Simulation summary

formula & symmetry & system & functional & work function [eV] \\
\hline
TiCu2 & Cmcm & (100) surface, 3.9 Å film & r2SCAN meta-GGA & 4.7 \\